Calculated properties

* GaSc2N3 [Cmcm]: r²SCAN longest Ga bond length in the first coordination shell 2.254 Å
* In5GaN5As [Cm], -2% biaxial strain in the (001) plane: r²SCAN longest Ga bond length in the first coordination shell 2.081 Å, strain along the (001) plane normal 1.931 %
* Ba2InGaO5 [Cm], biaxially strained by +1% in the (001) plane: r²SCAN longest Ga bond length in the first coordination shell 2.152 Å, strain along the (001) plane normal -1.186 %
* La2Cu2AlInGa4 [Pmm2]: r²SCAN longest Ga bond length in the first coordination shell 3.045 Å
* MnNi5Ga6 [Immm]: PBEsol (remark: not the ground state) longest Ga bond length in the first coordination shell 3.047 Å
* Sr4GaSi3 [Pmm2], +0.5% uniaxial strain along [001]: r²SCAN longest Ga bond length in the first coordination shell 2.550 Å, mean lateral strain ε_lat -0.090 %
* In3Ga5Sb5As3 [Pmm2]: r²SCAN longest Ga bond length in the first coordination shell 2.655 Å
* CsGaTe2 [Ama2]: HSE06 longest Ga bond length in the first coordination shell 2.645 Å
* Ga2Te5 [Cmc21], +0.8% uniaxial strain along [100]: HSE06+D3 longest Ga bond length in the first coordination shell 2.687 Å
* InGa3Al4As8 [C2], at 1.5 GPa: HSE06 longest Ga bond length in the first coordination shell 2.468 Å, relative volume change -1.970 %
* AgCu2GaS4 [Pmn21], -1% uniaxial strain along [001]: r²SCAN longest Ga bond length in the first coordination shell 2.299 Å, mean lateral strain ε_lat 0.354 %
* In2Ga3P5 [Imm2], biaxially strained by +1.6% in the (100) plane: HSE06 longest Ga bond length in the first coordination shell 2.418 Å, strain along the (100) plane normal -0.868 %
* Ni3Co3Ga2 [Pmmm], biaxially strained by +1.2% in the (001) plane: PBEsol longest Ga bond length in the first coordination shell 2.532 Å, strain along the (001) plane normal -1.588 %
* PdGa2F8 [C2/m], 4 GPa: r2SCAN+rVV10 longest Ga bond length in the first coordination shell 1.994 Å, relative volume change -5.817 %
* GaAlPAs [Pmm2], biaxially strained by +1.5% in the (100) plane: PBEsol longest Ga bond length in the first coordination shell 2.462 Å, strain along the (100) plane normal -0.830 %
* Ca2Al3Ga5 [Amm2], +1% biaxial strain in the (010) plane: r²SCAN longest Ga bond length in the first coordination shell 2.625 Å, strain along the (010) plane normal -0.747 %